Formula & Symmetry & Method & Result \\
\hline
VHfCrO6 & P4_2nm & r²SCAN+U & m_e* in the ab plane 1.7 mₑ; m_e* along c 2.1 mₑ \\
Mo2VNb2 & R-3m & r²SCAN & unscreened intraband plasma energy 5.95 eV; position of the lowest plasmon resonance 11.14 eV; LSPR quality factor −ε′/ε″ (λ = 633 nm) 0.17; opaque-surface solar absorptance α_sol 31 %; visible light transmittance of a 10 nm film 14 %; spectral width of the indefinite-permittivity range 0.00 eV \\
Ru4TiBa10O20 & Fmm2 & r²SCAN & mean Bader charge on barium atoms 1.55 e; mean Bader charge on titanium atoms 2.30 e; mean Bader charge on ruthenium atoms 1.78 e; mean Bader charge on oxygen atoms -1.25 e \\
U2Ba3O7 & C2 & r²SCAN+U & calculated band gap 0.99 eV \\
cupric selenate & P-1 & r²SCAN+U & mean atomic volume 13.7 Å3/atom \\
SnNi6Co & P-6m2 & r²SCAN & unscreened intraband plasma energy 4.21 eV; minimum principal-axis bare plasma energy ħω_p,min 3.84 eV; position of the lowest plasmon resonance 13.63 eV; LSPR quality factor −ε′/ε″ (λ = 633 nm) 0.51; opaque-surface solar absorptance α_sol 32 %; visible light transmittance of a 10 nm film 22 % \\
PON3F2 & P-1 & r²SCAN+rVV10 & energy above the ground-state hull 321 meV/atom; E_coh per atom 4.38 eV/atom; density ρ 2.27 g/cc \\
Tm2NdCs3Se6 & C2/m & r²SCAN+rVV10 & electron effective mass along [100] 0.43 mₑ; electron effective mass along [010] 0.44 mₑ; conduction-band effective mass normal to the (001) plane 0.57 mₑ \\